Computed values

When a substitutional aluminum impurity at the germanium site (Al_Ge) in cubic V7Ge (space group Pm-3) (1 in 4) is calculated with HSE12s, the density of states within about 0.4 eV of the Fermi energy is 0.759 states/eV per atom.
When P substituting for C in Ti6GaC (space group R-3) (1 in 4) is calculated with r2SCAN meta-GGA, the substitution energy is 1.0 eV.
When orthorhombic Mg2ZnO3(010) (space group Ama2) (4.0 Å film) is calculated with r2SCAN meta-GGA, the ionization potential is 5.8 eV.
We ran TM on neutral antisite ruthenium on the chromium sublattice (Ru_Cr) in orthorhombic CrRu3 (space group Imm2) (36-atom cell) and found that its density of states within about 0.4 eV of the Fermi energy is 0.959 states/eV per atom.